First-principles data

DFT (r2SCAN) run on ClCuI (#2), (100) facet, 12.0 Å slab finished: WF = 6.31 eV
DFT (PBEsol) run on NbSe4 (#124), (100) facet, 5.9 Å slab finished: WF = 4.40 eV
hybrid DFT (HSE06) run on FeGe2RuSr (#119), (100) facet, 6.1 Å slab finished: WF = 3.46 eV
DFT (r2SCAN) run on AlCu3Ni (#160), (11-20) facet, 7.8 Å slab (remark: doubtful) finished: WF = 4.45 eV
DFT (LDA) run on HfPt2S3Se3, As substituting for S (site 2 of 3) in a sheet, 1 in 9 (remark: doubtful) finished: WF = 5.73 eV
PBEsol+U run on L21 Cu2GdIn, (110) facet, 9.3 Å slab finished: WF = 3.53 eV
GAM run on Hf5NbRu4 (#123), (101) facet, 12.6 Å slab finished: WF = 3.64 eV
DFT (r2SCAN) run on FeIrRhSc (#216), (110) facet, 4.4 Å slab (remark: doubtful) finished: WF = 4.03 eV
DFT (PBEsol) run on GdRu2B2 (Fddd), (001) surface, 4.9 Å film finished: WF = 3.43 eV
DFT (PBEsol) run on Al2GaNi4Y (#166), (11-20) facet, 6.0 Å slab finished: WF = 4.50 eV
HSE03 run on Mg3Ru2PtSn3 (P-62m), (10-10) surface, 19.4 Å film finished: WF = 4.16 eV
DFT (r2SCAN) run on Fe2Pd6V (#69), (010) facet, 11.2 Å slab (remark: doubtful) finished: WF = 4.53 eV